DFT results

UAl3 in Pm-3m
functional: PET-OMat-S (machine-learned potential)
remark: not the ground state
heat of formation: -0.14 eV/atom
experiment: formation enthalpy = -114.3 kJ/mol

AuSrP in I4$_{1}$md, No. 109
functional: r2SCAN+D3(BJ)
heat of formation: -1.01 eV/atom

AlAuSr in Pnma, No. 62
functional: HSE06
remark: doubtful: it includes the strain energy of another functional's geometry
heat of formation: -0.60 eV/atom

ZrTiMoPd in F-43m
functional: r2SCAN+SOC
remark: doubtful: it includes the strain energy of another functional's geometry
heat of formation: -0.35 eV/atom